First-principles data

Compound  Space group  System  Functional  Remark  Result
rearranged form of bare monoclinic HfO2(001), then modified (added HCl: 8.5 per nm²)  -  recoil ejection of HCl from the surface, kick along the outward normal to the group HCl as a whole, which has no covalent bonds to the surface and whose Cl is outermost, 1.06 nm² cell at 0 K, one trajectory after a recoil of 0.1816 eV  r2SCAN molecular dynamics  -  greatest force pulling the HCl back 0.09 eV/Å; rise of the HCl at the greatest force 0.57 Å; angle of its flight from the normal (as the HCl comes clear) 9 degrees; kinetic energy of its lateral motion (as the HCl comes clear) 0.00 eV; kinetic energy of its rotation and vibration (as the HCl comes clear) 0.00 eV; kinetic energy of the slab (as the HCl comes clear) 0.00 eV
monoclinic ZrO2  -  Co substitutional on Zr (CoZr), charge +2, spin 5/2, about C1 symmetry, nucleus: Co with 6 O at 1.73 to 2.18 Å, part of the defect and with the most spin  HSE06  transition-metal guests' couplings missed their lab check; a lower, rearranged state exists; the ground state is unsure; the orbital term is left out, and may be large  isotropic ⁵⁹Co hyperfine coupling a -52.5 MHz; axial ⁵⁹Co hyperfine coupling b (A∥ = a + 2b) -24.6 MHz
α-cristobalite SiO2(101) slab bearing 4.9 single silanols (≡Si-OH) per square nanometer of surface  -  band of the antisymmetric N-H stretch of NH2 bonded to Hf (one mode per cell) at the reacting site after the step O-HfBr3* + NH3 → O-HfBr2(NH2)* + HBr (earlier: HfBr4 binds at O-H and loses Br as HBr), lateral cell size 1.6 nm²  r2SCAN+rVV10  the product may have lower forms  mean length of the stretching bonds 1.015 Å; Cartesian force constant between the bond's two atoms (along the bond) 41.2 eV/Å²
amorphous Si3N4 with 4.3 F and 4.3 NH per nm²  -  band of the Si-N stretch of NH bonded to two Si (mixed with the Si-F stretch of F bonded to Si; one mode per cell), 1.2 nm² cell  PBEsol  not checked against measurements; one small patch, and a learned potential made the glass; rough, from few k-points  infrared intensity (per cell, summed over both in-plane directions) 400 km/mol
MoO2(acac)2 on Si-precovered Mo(321) (5.4 Si per nm²)  -  1.67 nm² cell, acac: acetylacetonate  r2SCAN+rVV10//rev-vdW-DF2  the same calculation in rev-vdW-DF2 missed its lab check on clean surfaces; an adsorbed state may be short-lived; the clean surface was searched harder than the layer; it binds differently on the clean surface  change in adsorption energy from the clean surface (positive if weaker) 3.51 eV
4H-SiC  P63mc  B on Si's site next to Sc on Si's site, in its lowest form at each charge  r2SCAN  the pair may not be bound; not checked against measurements  relaxation volume (charge -2, Fermi level at the valence band top) 3.7 Å³; relaxation volume (charge -2, Fermi level at the conduction band bottom) 3.0 Å³; slope of the formation energy with tensile biaxial strain in the (001) plane (charge -2, Fermi level at the valence band top) -100 meV/%; slope of the formation energy with tensile strain under uniaxial stress along [100] (charge -2, Fermi level at the valence band top, minimum over orientations) -45 meV/%; slope of the formation energy with tensile strain under uniaxial stress along [100] (charge -2, Fermi level at the valence band top, maximum over orientations) -30 meV/%
Ru  P63/mmc  cleavage through a sheet of Ta on Ru sites in the (0001) plane, 15.79 Ta per nm² or 1 per primitive cell of the plane, neutral cell, cut between atomic planes 2.13 Å apart  PBEsol on rescaled r2SCAN geometries  not checked against measurements; may be of another magnetic state  relaxed work of separation (both faces together) 5.98 J/m²
wurtzite AlN  P63mc  K on Al's site, net spin 0 μB at charge +2 and 1 μB at charge +1  DD-r2SCAN  the spin is unsure; may be a broken-symmetry spin state; such barriers missed their lab check, and real ones can be far lower  classical capture barrier from the configuration-coordinate curves (hole capture at charge +1) 0.04 eV; Marcus capture barrier (hole capture at charge +1) 0.03 eV
single Cu adatom on bare C54-TiSi2(001)  -  -  r2SCAN+rVV10  this method missed its lab check on barriers; the search for paths was incomplete; a lower site may have been missed; the adatom is metastable, as it's lower once it enters or rearranges the surface; it may sink or react before it hops; a lower route may have been missed; the thin slab distorts; the surface is metastable, as it has a lower form  hopping diffusion barrier in the second easiest direction 1.433 eV
*CHCHO → *C2H2 + *O over Rh(100)  -  -  harmonic transition-state theory on rev-vdW-DF2  this method missed its lab check on barriers  log10 of the forward rate constant in s⁻¹ (200 °C) 1.7; log10 of the forward rate constant in s⁻¹ (300 °C) 3.6; log10 of the forward rate constant in s⁻¹ (400 °C) 5.0; log10 of the backward rate constant in s⁻¹ (300 °C, per site at unit coverages) -0.6
α-Al2O3  -  pair made of a Ca substitutional on Al and a Cu interstitial defect (Ca_Al–Cu_i), charge -1, spin 1/2, about C3 symmetry, nucleus: O with 3 Al at 1.78 to 1.85 Å and 1 Ca at 2.47 Å, 1.78 Å from the atom with the most spin, mean of 3 alike  PBEsol on HSE06 geometries  this charge is never the stable one  isotropic ¹⁷O hyperfine coupling a -40.1 MHz; axial ¹⁷O hyperfine coupling b (A∥ = a + 2b) -2.50 MHz; quadrupole coupling eQVzz/h of ¹⁷O 2.72 MHz; net spin on the atom (in its Voronoi cell) 0.020 electrons
gaseous Pt(OOH)F5  -  -  ωB97X-D3(BJ)  a species has a lower, rearranged form  dipole moment 8.05 D
non-crystalline In–Ga–Zn oxide with [In]:[Ga]:[Zn] = 1:3:2  -  O atom (bonded to 1 In and 2 Ga; 3.75 Å from the defect) at an O vacancy (charge +2; the missing O was bonded to 1 In and 2 Ga; nearest metals In at 2.2 Å, Ga at 2.4 Å, Ga at 2.8 Å, Ga at 2.9 Å and Zn at 3.0 Å)  r2SCAN  not checked against measurements; a learned potential made the glass; without the cell's charged background, about 0.2 eV higher per unit of positive charge; with the core hole its sign may differ  initial-state O 1s binding-energy shift (relative to its element's mean in the defect-free film) 0.26 eV; initial-state O 1s binding-energy shift (relative to the same atom without the defect) 0.42 eV
clean GaN(10-10) surface after uptake of 4.1 Cl atoms/nm²  -  reaction Cl(g) → Cl(surface), lateral cell area of 0.99 nm²  rev-vdW-DF2//r2SCAN+rVV10  not checked against measurements  mean reaction energy (from zero up to this coverage) -2.86 eV
one Nb adatom at the triangular-microfaceted B step of the Ir(111) surface  -  -  transition-state theory on PBEsol with r2SCAN+rVV10's prefactor  the same calculation in r2SCAN+rVV10 missed its lab check on barriers; the prefactor is assumed, and may be tenfold off  rate per path of descending the step by exchange (25 °C) 11000 s⁻¹; rate per path of descending the step by exchange (100 °C) 530000 s⁻¹; rate per path of descending the step by exchange (250 °C) 4.6e+07 s⁻¹; rate per path of descending the step by exchange (400 °C) 5.5e+08 s⁻¹